Relaxed structures from a DFT study of interstitial Li near the interface of HfO2/SiO2 on Si(001) (model 2)

They can include metastable forms and reference structures, such as a clean host or a free molecule. Learned potentials proposed many of the starting structures, and made any amorphous part.

A periodic cell (H4Hf33LiO130Si122, charge +1), relaxed in HSE06:
290
Lattice="10.8885 0 0 0 10.8885 0 -0.2638 -0.329 39.0348" pbc="T T T"
O 7.947 7.952 0.181
O 2.726 8.062 0.254
O 2.668 2.546 0.356
Si 1.637 6.892 0.606
Si 9.006 9.147 0.556
Si 7.347 1.612 0.651
Si 8.966 3.415 0.742
Si 6.844 6.845 0.675
Si 3.834 9.174 0.743
Si 1.573 1.405 0.754
Si 3.751 3.679 0.796
Si 10.763 8.007 1.742
Si 5.459 2.5 1.87
Si 8.025 5.216 1.923
Si 10.768 2.51 1.968
Si 2.62 5.295 2.048
Si 2.666 10.704 2.049
Si 8.083 10.732 2.035
Si 5.361 8.004 2.063
Si 9.459 6.616 3.205
Si 4.088 1.179 3.318
Si 1.211 3.924 3.334
Si 6.69 3.896 3.33
Si 1.209 9.317 3.265
Si 9.511 1.12 3.386
Si 4.019 6.604 3.394
Si 6.69 9.405 3.389
Si 2.659 2.554 4.63
Si 8.106 7.98 4.623
Si 8.093 2.526 4.657
Si 5.356 5.229 4.727
Si 10.763 5.29 4.674
Si 2.598 7.982 4.653
Si 10.832 10.653 4.727
Si 5.344 10.724 4.758
Si 1.32 1.17 6.011
Si 9.425 3.902 6.029
Si 1.261 6.624 6.029
Si 6.741 6.621 6.012
Si 3.954 9.334 6.043
Si 6.737 1.196 6.057
Si 3.981 3.888 6.065
Si 9.439 9.313 6.053
Si 5.374 2.545 7.412
Si 10.822 2.53 7.352
Si 2.618 5.269 7.395
Si 8.073 5.262 7.39
Si 5.347 7.964 7.366
Si 10.804 7.964 7.407
Si 2.628 10.704 7.41
Si 8.077 10.698 7.395
Si 4.013 1.167 8.74
Si 9.453 1.183 8.728
Si 1.267 3.894 8.739
Si 6.708 9.318 8.732
Si 6.727 3.92 8.776
Si 3.987 6.623 8.76
Si 9.435 6.606 8.752
Si 1.263 9.336 8.766
Si 2.658 2.543 10.07
Si 8.135 2.57 10.11
Si 10.777 5.236 10.099
Si 5.347 5.269 10.126
Si 2.634 7.991 10.136
Si 8.071 7.964 10.101
Si 5.357 10.679 10.081
Si 10.753 10.673 10.097
Si 1.261 1.17 11.354
Si 6.759 1.155 11.372
Si 1.224 6.604 11.443
Si 4.009 3.88 11.472
Si 6.724 6.621 11.486
Si 9.393 9.32 11.497
Si 4.016 9.358 11.495
Si 9.469 3.924 11.55
Si 5.441 2.477 12.745
Si 2.581 10.754 12.747
Si 0.017 2.502 12.798
Si 2.596 5.254 12.774
Si 10.735 7.925 12.844
Si 8.029 10.725 12.825
Si 8.042 5.275 12.911
Si 5.416 8.017 12.856
Si 3.965 1.233 14.071
Si 9.486 1.165 14.103
Si 3.997 6.607 14.076
Si 1.254 9.341 14.078
Si 1.365 3.837 14.22
Si 6.723 3.792 14.223
Si 9.335 6.674 14.341
Si 6.659 9.463 14.306
Si 4.951 4.874 15.293
Si 2.802 8.152 15.349
Si 3.383 3.097 15.401
Si 10.528 4.916 15.367
Si 10.645 10.519 15.421
Si 8.374 2.643 15.529
Si 4.869 10.523 15.521
Si 8.275 8.447 15.681
O 9.415 3.845 15.891
O 3.865 9.278 15.883
O 9.526 9.45 15.996
H 0.406 0.263 16.602
O 2.085 7.451 16.634
H 5.251 5.224 16.711
O 0.418 5.34 16.713
O 8.053 1.877 16.936
O 5.051 0.377 16.973
O 3.79 2.69 16.972
O 7.565 8.311 17.177
Si 1.174 6.473 17.511
Si 4.643 1.664 17.882
O 0.016 7.363 18.201
Si 7.602 1.443 18.428
O 2.103 5.627 18.543
O 7.579 10.693 18.515
O 6.077 2.041 18.584
Si 7.566 9.083 18.605
O 3.585 1.472 19.129
O 3.889 7.403 19.089
O 4.126 9.937 19.404
O 6.307 8.532 19.505
O 8.857 8.557 19.454
O 8.633 2.017 19.55
Si 10.334 7.89 19.596
Si 3.05 6.165 19.713
Si 4.735 8.528 19.874
Si 3.621 0.322 20.227
O 4.142 5.137 20.273
O 0.549 8.77 20.313
O 10.463 3.777 20.59
O 9.961 6.587 20.558
Si 9.634 2.374 20.802
O 6.746 5.788 20.771
O 2.004 6.558 20.922
O 2.215 -0.121 20.956
O 10.717 1.131 20.999
Si 5.389 5.095 21.295
O 4.225 8.357 21.428
O 4.571 0.678 21.47
O 5.559 3.552 21.699
Hf 8.233 6.718 21.651
Hf 1.952 8.504 21.712
Hf 0.223 5.236 21.813
O 6.972 10.489 21.804
Si 1.003 0.535 21.921
O 8.777 2.426 22.191
O 9.061 8.675 22.296
Si 5.638 0.216 22.546
O 6.783 7.935 22.626
Si 7.633 9.338 22.736
O 0.674 10.008 22.7
O 9.152 5.444 22.763
O 5.052 5.736 22.813
O 1.632 1.583 22.934
O 0.555 7.344 22.991
O -0.024 3.755 23.11
O 2.033 5.011 23.154
O 6.002 1.482 23.511
O 2.89 8.174 23.528
Hf 5.374 3.564 23.631
Hf 4.895 7.731 23.627
O 5.3 9.956 23.668
Hf 9.088 3.336 23.911
Hf 10.37 8.834 24.004
Hf 1.604 3.181 24.136
O 7.966 9.955 24.197
O 7.175 3.988 24.295
O 3.671 2.822 24.357
Hf 1.958 6.546 24.473
O 8.956 7.699 24.972
O -0.139 2.424 25.229
O 3.81 6.573 25.205
Hf 6.635 0.416 25.267
O 8.247 1.868 25.268
O 6.138 7.521 25.286
O 0.635 5.253 25.394
O -0.005 10.248 25.4
O 0.656 7.841 25.636
O 5.219 4.384 25.898
O 9.09 4.482 25.931
Hf 9.952 6.337 26.135
O 5.825 1.973 26.227
O 2.031 3.364 26.159
Hf 9.783 0.849 26.289
Hf 7.17 3.606 26.411
Hf 7.52 8.593 26.4
Hf 3.903 2.757 26.468
O 5.677 10.034 26.456
O 8.177 10.534 26.598
Hf 5.194 6.306 26.758
Hf 0.22 3.718 27.036
Hf 1.122 9.397 27.082
O 3.322 0.974 27.238
O 3.017 8.856 27.32
O 6.87 5.248 27.544
O 9.023 7.645 27.471
O 9.735 2.324 27.698
O 6.328 7.778 27.84
O 0.055 0.042 27.874
O 10.686 5.571 27.894
Hf 4.48 10.182 28.15
O 3.821 6.196 28.233
O 7.277 2.84 28.347
O 3.83 3.466 28.381
O 1.115 2.705 28.538
O 0.775 8.089 28.55
O 6.45 10.131 29.102
Hf 2.837 1.769 29.211
Hf 2.741 7.668 29.247
Hf 9.927 7.16 29.29
O 2.463 10.407 29.317
O 4.687 0.947 29.352
Hf 10.51 1.384 29.444
Hf 7.166 4.547 29.53
Hf 6.642 1.299 29.571
O 4.436 8.627 29.616
O 8.634 0.746 29.698
O 8.859 5.509 29.8
Hf 6.388 8.166 29.867
Hf 4.101 4.722 30.018
O 5.88 6.027 29.984
O 8.532 8.432 30.103
O 5.683 3.229 30.302
O 2.679 6.009 30.499
O 1.391 1.325 30.568
O 10.55 10.42 30.8
O 2.923 3.209 30.892
O 10.45 2.921 31.046
O -0.142 6.521 31.014
O 1.968 8.297 31.106
Hf 1.696 10.267 31.221
Hf 8.58 10.275 31.249
O 7.849 3.886 31.432
O 6.983 1.177 31.521
Hf 9.717 4.796 31.595
O 6.768 9.255 31.681
O 3.464 -0.171 32.038
Hf 1.331 2.766 32.05
O 4.96 4.735 32.19
Hf 1.575 6.597 32.248
Hf 6.231 2.934 32.3
O 0.803 4.65 32.492
O 5.438 7.419 32.534
O 1.123 0.757 32.952
Si 4.768 6.047 33.145
Si 6.198 8.738 33.114
O 8.874 10.366 33.229
O 9.023 5.432 33.321
O 3.212 6.302 33.348
Si 4.244 0.181 33.379
O 4.977 1.618 33.353
O 0.627 7.675 33.607
O 5.226 9.842 33.788
O 7.42 8.455 34.145
O 6.603 3.418 34.247
O 1.576 2.642 34.417
Si 1.651 0.946 34.462
O 5.64 5.879 34.495
O 3.151 0.385 34.614
Si 8.567 9.556 34.595
Si 9.283 5.215 34.883
O 10.183 3.857 35.048
Li 5.422 2.208 35.108
Si 0.088 7.7 35.111
Si 6.451 4.699 35.212
O 9.929 8.936 35.233
O 10.103 6.412 35.54
Si 0.791 3.59 35.572
O 0.748 0.414 35.667
O 7.909 5.112 35.731
O 1.644 4.915 35.782
O 7.895 10.42 35.814
O 1.385 7.573 36.115
O 5.473 4.244 36.431
Si 1.94 6.185 36.771
O 0.718 2.672 36.893
Si 0.221 1.13 37.035
O 3.559 6.152 36.966
O 9.511 1.073 37.112
Si 8.339 -0.031 37.312
Si 4.687 5.143 37.559
O 7.1 0.686 38.102
O 1.135 5.896 38.155
O 8.958 9.624 38.171
O 0.848 0.446 38.34
H 9.066 3.474 38.388
O 3.975 4.012 38.431
O 5.794 5.977 38.374
H 4.194 9.442 38.566

A periodic cell (H8Hf66LiO260Si244, charge +1), relaxed in HSE06:
579
Lattice="10.8885 10.8885 0 -10.8885 10.8885 0 -0.2638 -0.329 39.0348" pbc="T T T"
O -2.934 7.976 0.201
O 7.949 7.966 0.191
O 2.73 8.065 0.259
O 2.733 18.96 0.274
O -8.213 13.445 0.362
O 2.674 13.458 0.361
Si 1.644 6.893 0.612
Si -1.871 9.167 0.564
Si 9.011 9.161 0.562
Si 1.646 17.785 0.609
Si -1.919 3.429 0.742
Si -4.046 6.872 0.681
Si 6.841 6.861 0.674
Si 3.837 9.181 0.739
Si 1.584 12.308 0.738
Si -3.529 12.512 0.651
Si 7.351 12.507 0.655
Si -1.911 14.32 0.744
Si -7.047 9.183 0.754
Si -9.312 12.304 0.754
Si -7.132 14.579 0.804
Si 3.751 14.594 0.81
Si -0.117 8.019 1.749
Si -0.12 18.906 1.746
Si -2.861 5.232 1.92
Si -5.419 13.394 1.874
Si 5.465 13.401 1.869
Si -2.86 16.119 1.922
Si -0.118 2.524 1.971
Si -2.799 10.749 2.043
Si 2.671 10.718 2.043
Si 8.087 10.745 2.046
Si -0.11 13.41 1.968
Si 2.626 5.304 2.059
Si -5.522 8.021 2.084
Si 5.362 8.017 2.07
Si -8.219 10.716 2.054
Si 2.616 16.195 2.07
Si -1.425 6.627 3.204
Si -1.425 17.516 3.205
Si 1.214 3.934 3.339
Si 1.215 9.335 3.264
Si -6.794 12.076 3.32
Si 4.094 12.079 3.312
Si -4.193 14.798 3.329
Si 1.209 14.825 3.345
Si 6.693 14.8 3.327
Si 1.211 20.22 3.268
Si 4.024 6.618 3.4
Si -4.192 9.423 3.398
Si 6.693 9.416 3.393
Si -1.37 12.026 3.388
Si 9.517 12.022 3.39
Si 4.02 17.508 3.406
Si -2.774 7.992 4.628
Si -8.222 13.453 4.634
Si 2.665 13.452 4.632
Si -2.777 18.878 4.628
Si -0.122 5.303 4.677
Si 2.602 8.001 4.657
Si -0.049 10.667 4.729
Si -2.791 13.432 4.662
Si 8.096 13.432 4.659
Si -5.526 16.131 4.73
Si 5.362 16.131 4.731
Si -0.127 16.191 4.682
Si 2.599 18.89 4.662
Si -0.05 21.555 4.732
Si -5.539 10.74 4.767
Si 5.346 10.739 4.76
Si -1.459 3.917 6.031
Si -4.142 6.634 6.015
Si 1.265 6.639 6.03
Si -6.93 9.351 6.049
Si 3.959 9.351 6.046
Si -9.562 12.07 6.015
Si 1.326 12.071 6.014
Si -1.461 14.806 6.036
Si -4.142 17.521 6.017
Si 1.263 17.526 6.032
Si -1.442 9.327 6.054
Si -4.146 12.101 6.062
Si 6.74 12.099 6.057
Si -6.901 14.79 6.066
Si 3.987 14.789 6.065
Si -1.444 20.214 6.055
Si -0.06 2.545 7.356
Si -2.809 5.277 7.396
Si 2.624 5.284 7.398
Si -5.536 7.979 7.371
Si -0.078 7.978 7.413
Si 5.352 7.979 7.371
Si -8.254 10.719 7.42
Si -2.804 10.712 7.399
Si 2.634 10.718 7.418
Si 8.082 10.712 7.398
Si -0.06 13.433 7.358
Si 5.379 13.448 7.417
Si -5.509 13.45 7.419
Si -2.811 16.165 7.401
Si 2.624 16.171 7.398
Si -0.081 18.866 7.415
Si 1.273 3.91 8.741
Si -4.174 9.333 8.735
Si 6.714 9.332 8.735
Si -6.869 12.072 8.747
Si -1.429 12.085 8.731
Si 4.019 12.07 8.745
Si 9.459 12.085 8.729
Si 1.273 14.798 8.742
Si -1.447 6.621 8.757
Si 3.993 6.638 8.763
Si 1.269 9.349 8.771
Si -4.156 14.822 8.784
Si 6.733 14.822 8.779
Si -1.448 17.51 8.759
Si 3.993 17.525 8.762
Si 1.269 20.238 8.771
Si -0.102 5.253 10.106
Si -2.812 7.98 10.108
Si 2.64 8.005 10.144
Si -5.523 10.695 10.088
Si -0.129 10.688 10.103
Si 5.364 10.694 10.088
Si -8.225 13.449 10.077
Si 2.663 13.447 10.077
Si -2.747 13.471 10.117
Si 8.142 13.472 10.115
Si -0.103 16.14 10.107
Si -5.534 16.174 10.134
Si 5.355 16.173 10.132
Si -2.813 18.868 10.11
Si 2.64 18.893 10.143
Si -0.129 21.577 10.102
Si -9.622 12.074 11.358
Si -4.124 12.059 11.379
Si 1.267 12.073 11.359
Si 6.765 12.059 11.375
Si 1.231 17.509 11.45
Si -4.158 6.637 11.49
Si 1.231 6.621 11.45
Si -1.49 9.337 11.502
Si -6.866 9.373 11.5
Si 4.022 9.372 11.5
Si -6.873 14.785 11.479
Si 4.016 14.784 11.476
Si -4.159 17.524 11.493
Si -1.49 20.226 11.501
Si -1.413 3.939 11.554
Si -1.413 14.826 11.556
Si 0.025 2.515 12.806
Si 2.604 5.27 12.783
Si -2.855 10.742 12.835
Si 8.033 10.743 12.831
Si -8.303 10.772 12.752
Si 2.586 10.771 12.753
Si -5.44 13.381 12.754
Si 0.025 13.402 12.808
Si 5.449 13.382 12.752
Si 2.605 16.158 12.781
Si -0.146 18.83 12.85
Si -2.838 5.295 12.916
Si -0.146 7.942 12.851
Si -5.465 8.032 12.863
Si 5.421 8.03 12.864
Si -2.838 16.181 12.919
Si -1.396 1.179 14.106
Si 4.004 6.622 14.087
Si 1.262 9.357 14.082
Si -6.917 12.136 14.076
Si -1.396 12.067 14.108
Si 3.973 12.136 14.075
Si 4.006 17.511 14.082
Si 1.261 20.246 14.08
Si 1.38 3.845 14.224
Si -4.155 14.697 14.229
Si 1.381 14.733 14.224
Si 6.735 14.699 14.225
Si -1.543 6.689 14.347
Si -4.224 9.478 14.312
Si 6.665 9.478 14.307
Si -1.541 17.576 14.347
Si -5.926 15.779 15.302
Si 4.964 15.781 15.299
Si -0.346 4.931 15.37
Si -8.08 8.168 15.354
Si 2.807 8.169 15.36
Si -0.236 10.534 15.427
Si -7.494 13.997 15.411
Si 3.398 13.998 15.409
Si -0.345 15.816 15.372
Si -0.237 21.423 15.425
Si -2.504 2.66 15.533
Si -6.014 10.539 15.53
Si 4.877 10.538 15.527
Si -2.505 13.546 15.537
Si -2.604 8.462 15.689
Si 8.284 8.461 15.682
O -1.459 3.858 15.894
O -7.017 9.294 15.889
O 3.873 9.294 15.888
O -1.459 14.745 15.895
O -1.354 9.466 16.001
O -1.355 20.355 15.998
O 2.086 7.475 16.643
H -10.475 11.169 16.605
H 0.416 11.169 16.606
O 2.088 18.353 16.632
H 5.267 5.241 16.718
O 0.43 5.358 16.715
H 5.269 16.132 16.715
O 0.432 16.236 16.719
O -2.83 12.784 16.943
O 8.055 12.786 16.937
O -5.836 11.284 16.98
O 5.06 11.282 16.976
O -7.097 13.591 16.982
O 3.8 13.592 16.979
O -3.313 8.325 17.181
O 7.569 8.325 17.172
Si 1.183 6.487 17.522
Si 1.185 17.372 17.517
Si -6.242 12.568 17.895
Si 4.652 12.565 17.891
O 0.024 7.369 18.218
O 0.025 18.261 18.203
Si -3.281 12.346 18.436
Si 7.612 12.347 18.431
O 2.122 5.639 18.542
O -3.31 10.709 18.512
O 7.586 10.709 18.504
O 2.122 16.533 18.545
Si -3.311 9.098 18.611
Si 7.576 9.099 18.601
O -4.805 12.947 18.589
O 6.086 12.943 18.59
O -7.002 7.439 19.087
O 3.908 7.411 19.089
O -7.295 12.38 19.144
O 3.593 12.369 19.133
O -2.009 8.592 19.449
O 4.131 9.945 19.402
O -6.734 9.965 19.413
O -2.013 19.47 19.435
O -2.24 2.03 19.546
O -4.569 8.541 19.505
O 6.319 8.546 19.498
Si -0.545 7.906 19.612
O -2.25 12.918 19.557
Si -0.546 18.791 19.599
Si 3.066 6.178 19.717
Si 3.062 17.083 19.718
Si -6.141 8.549 19.881
Si 4.748 8.54 19.877
Si -7.254 11.227 20.242
Si 3.624 11.215 20.229
O 4.153 5.145 20.276
O 0.564 8.785 20.32
O 4.168 16.066 20.267
O 0.559 19.672 20.31
O -0.418 3.803 20.579
O -0.923 6.606 20.573
O -0.421 14.679 20.593
O -0.923 17.484 20.553
Si -1.241 2.399 20.802
O -4.114 5.809 20.786
Si -1.248 13.277 20.812
O -4.132 16.686 20.766
O 2.018 6.574 20.92
O 2.012 17.466 20.924
O -0.154 1.158 20.999
O -8.663 10.779 20.961
O 2.217 10.779 20.956
O -0.169 12.029 21.002
Si -5.484 15.992 21.295
Si 5.409 16.012 21.297
O -6.648 8.374 21.432
O 4.246 8.373 21.431
O -6.305 11.58 21.487
O 4.575 11.566 21.473
Hf -2.632 6.726 21.692
Hf 1.961 8.514 21.729
O 6.98 10.483 21.744
O -5.317 14.449 21.7
O 5.569 14.463 21.682
Hf -2.643 17.609 21.66
Hf 1.95 19.409 21.725
Hf 0.243 5.246 21.823
O -3.903 10.492 21.796
Hf 0.23 16.139 21.823
Si -9.875 11.444 21.927
Si 1.008 11.436 21.926
O -2.107 2.449 22.182
O -2.108 13.326 22.197
O -1.799 8.675 22.301
O -1.803 19.55 22.253
Si 5.675 11.114 22.519
O -4.083 7.954 22.645
O 6.81 7.955 22.634
Si -5.227 11.112 22.552
Si -3.22 9.354 22.733
Si 7.674 9.359 22.69
O -10.217 10.029 22.698
O 0.686 10.025 22.714
O -1.699 5.452 22.794
O 5.075 5.749 22.811
O -5.82 5.757 22.812
O -1.72 16.348 22.777
O -9.232 12.482 22.938
O 1.639 12.49 22.929
O 0.58 7.365 22.992
O 0.557 18.26 22.995
O -0.003 3.737 23.087
O 2.038 5.027 23.147
O -0.021 14.646 23.105
O 2.027 15.923 23.149
O -7.985 8.192 23.531
O 2.922 8.188 23.535
O -4.856 12.38 23.51
O 6.051 12.385 23.465
Hf -5.979 7.739 23.633
Hf 4.921 7.727 23.633
Hf -5.498 14.449 23.635
Hf 5.401 14.438 23.616
O -5.56 9.971 23.681
O 5.374 9.984 23.675
Hf -1.777 3.344 23.914
Hf -1.788 14.223 23.928
Hf -0.486 8.854 24.049
Hf -0.534 19.759 24.018
Hf 1.619 3.198 24.138
O 8.083 10.032 24.103
Hf 1.608 14.088 24.131
O -2.871 9.994 24.178
O -3.695 3.995 24.277
O 3.676 13.714 24.324
O -3.7 14.879 24.3
O -7.204 13.713 24.352
Hf 1.967 6.564 24.483
Hf 1.956 17.46 24.478
O -1.918 7.719 24.984
O -1.937 18.62 24.99
O -0.129 2.426 25.22
O 3.827 6.551 25.189
Hf 6.669 11.287 25.23
O -0.134 13.317 25.224
O 3.811 17.468 25.203
O -4.742 7.521 25.29
O 6.145 7.525 25.294
Hf -4.221 11.304 25.269
O -2.624 12.759 25.285
O 8.261 12.759 25.261
O 0.654 5.238 25.382
O 0.646 16.145 25.389
O 0.036 21.155 25.407
O 0.052 10.251 25.451
O 0.667 7.832 25.628
O 0.654 18.742 25.64
O -1.791 4.489 25.914
O -5.665 15.266 25.902
O 5.22 15.272 25.865
O -1.792 15.384 25.932
Hf -0.912 6.343 26.138
O 5.824 12.858 26.141
Hf -0.927 17.243 26.137
O 2.045 3.35 26.16
O -5.051 12.858 26.222
O 2.041 14.241 26.151
Hf -1.095 0.851 26.284
Hf -1.079 11.734 26.308
Hf -3.712 3.602 26.395
Hf -3.36 8.581 26.416
Hf 7.504 8.578 26.442
O 5.702 10.044 26.45
Hf 3.924 13.649 26.416
Hf -3.713 14.501 26.418
O -5.182 10.037 26.459
Hf -6.974 13.632 26.465
O -2.68 10.519 26.595
O 8.2 10.507 26.551
Hf -5.696 6.304 26.76
Hf 5.171 6.301 26.772
Hf 0.226 3.71 27.033
Hf 0.224 14.619 27.033
Hf -9.734 9.425 27.107
O 3.095 8.782 27.241
Hf 1.201 9.427 27.184
O -7.56 11.844 27.24
O -7.84 8.842 27.31
O 3.345 11.878 27.269
O -4.034 5.233 27.531
O -1.9 7.589 27.483
O -1.895 18.491 27.49
O -4.029 16.137 27.556
O -1.16 2.33 27.688
O -1.141 13.223 27.702
O -4.579 7.782 27.838
O 6.291 7.773 27.848
O 0.052 0.051 27.876
O -0.201 5.54 27.887
O 0.075 10.961 27.904
O -0.187 16.468 27.886
Hf 4.48 10.131 28.139
Hf -6.383 10.163 28.148
O 3.835 17.114 28.25
O 3.827 6.175 28.261
O -3.611 13.728 28.344
O 7.234 13.685 28.309
O 3.873 14.403 28.329
O -7.053 14.336 28.378
O 1.115 2.695 28.533
O 0.756 8 28.491
O 1.117 13.635 28.546
O 0.769 18.982 28.542
O -4.407 10.131 29.104
O 6.446 10.121 29.078
O 2.323 10.05 29.2
Hf -8.047 12.654 29.2
Hf 2.9 12.792 29.176
Hf -0.964 7.117 29.298
Hf -8.143 7.716 29.267
Hf 2.725 7.693 29.276
O -8.461 10.323 29.292
Hf -0.956 18.044 29.304
Hf -0.399 1.383 29.446
O 4.604 11.731 29.444
O -6.207 11.808 29.363
Hf -3.727 4.495 29.522
Hf -0.353 12.285 29.459
Hf -3.71 15.43 29.535
O -6.426 8.637 29.639
O 4.45 8.609 29.64
Hf -4.243 12.184 29.567
Hf 6.599 12.161 29.581
O 8.607 11.637 29.659
O -2.247 11.663 29.696
O -2.036 5.468 29.773
O -2.004 16.366 29.798
Hf -4.475 8.146 29.867
Hf 6.394 8.146 29.883
Hf 4.103 4.73 30.016
O -4.969 6.031 29.981
O 5.91 6.032 30.006
Hf 4.133 15.674 30.014
O -2.341 8.429 30.102
O -2.351 19.319 30.091
O -5.202 14.115 30.302
O 5.649 14.09 30.263
O 2.698 6.008 30.528
O -9.484 12.193 30.548
O 1.511 12.152 30.501
O 2.704 16.94 30.51
O -0.364 10.466 30.82
O 2.903 14.173 30.817
O -0.366 21.338 30.799
O 2.923 3.204 30.88
O -0.439 2.879 31.042
O -0.168 6.452 31.015
O -0.135 17.381 31.019
O 1.84 8.223 31.099
O -0.383 13.768 31.053
O 1.938 19.184 31.123
Hf 1.656 10.197 31.186
Hf -9.229 10.257 31.221
Hf -2.335 10.29 31.247
Hf 8.542 10.309 31.26
O -3.058 3.824 31.375
O -3.018 14.737 31.427
O -3.91 12.046 31.52
O 7.008 12.009 31.514
Hf -1.215 4.738 31.588
Hf -1.145 15.65 31.596
O -4.12 9.219 31.686
O 6.78 9.215 31.677
Hf 1.335 2.741 32.042
O -7.448 10.705 32.02
Hf 1.392 13.634 32.032
O 3.383 10.387 32.091
O 4.943 15.628 32.14
O -5.914 15.64 32.187
Hf 1.543 6.539 32.264
Hf -4.66 13.821 32.294
Hf 6.141 13.765 32.322
Hf 1.583 17.466 32.26
O 0.781 4.6 32.498
O 0.825 15.51 32.488
O -5.464 7.394 32.579
O 5.372 7.463 32.593
O 1.153 11.664 32.918
O 4.675 12.523 32.882
O -9.777 11.63 32.952
Si -4.701 8.718 33.123
Si 6.188 8.77 33.13
Si -6.124 6.004 33.163
Si 4.749 6.053 33.16
O -2.031 10.353 33.229
O 8.865 10.36 33.232
O -1.891 5.385 33.309
Si 4.194 11.052 33.302
O -5.933 12.503 33.319
O -1.854 16.295 33.31
O 3.185 6.253 33.369
Si -6.657 11.06 33.353
O 3.206 17.159 33.362
O 0.575 7.598 33.618
O 0.625 18.546 33.608
O -5.667 9.845 33.77
O 5.32 9.972 33.765
O -3.488 8.45 34.166
O 7.411 8.449 34.152
O 6.569 14.217 34.185
O -4.309 14.289 34.25
O 1.591 2.625 34.418
Si 1.68 11.842 34.439
O 1.587 13.537 34.399
O -5.263 5.766 34.494
O 5.637 5.869 34.499
Si -9.239 11.82 34.461
Si -2.334 9.545 34.598
Si 8.557 9.551 34.6
O -7.737 11.26 34.601
O 3.165 11.267 34.578
Si -1.652 5.152 34.874
Si -1.6 16.088 34.875
O -0.7 3.823 35.023
O -0.693 14.738 35.045
Si 0.033 7.645 35.118
Li -5.495 13.071 35.075
Si 0.079 18.582 35.109
Si -4.489 4.54 35.214
O -0.981 8.909 35.236
Si -4.444 15.575 35.212
O -0.961 19.82 35.224
O -0.859 6.369 35.549
O -0.799 17.295 35.536
Si 0.789 3.572 35.561
O 0.76 11.31 35.64
Si 0.813 14.479 35.556
O -3.014 4.975 35.709
O -10.134 11.29 35.672
O -2.978 15.975 35.718
O 1.634 4.899 35.788
O -2.99 10.424 35.819
O 7.902 10.397 35.832
O 1.641 15.816 35.781
O 1.331 7.54 36.125
O 1.37 18.467 36.12
O -5.415 15.139 36.444
O 5.479 15.143 36.504
Si 1.923 6.168 36.774
Si 1.944 17.082 36.767
O 0.723 2.663 36.89
O 0.738 13.564 36.881
Si 0.221 1.124 37.035
O 3.544 6.153 36.965
Si 0.243 12.023 37.011
O 3.559 17.074 36.958
O -1.374 1.072 37.121
O -1.357 11.965 37.103
Si -2.532 10.868 37.309
Si 8.338 10.858 37.315
Si 4.684 5.157 37.56
Si 4.692 16.069 37.563
O -3.769 11.587 38.106
O 7.113 11.557 38.134
O 1.139 5.881 38.173
O -1.916 9.639 38.179
O 8.975 9.63 38.182
O 1.144 16.796 38.16
O -10.033 11.338 38.345
O 0.865 11.346 38.327
H -1.807 3.488 38.392
O 3.981 4.03 38.446
O -5.115 6.046 38.391
O 5.785 6.002 38.375
H -1.806 14.378 38.391
O 3.948 14.998 38.487
H 4.199 9.446 38.564
H -6.685 9.452 38.579
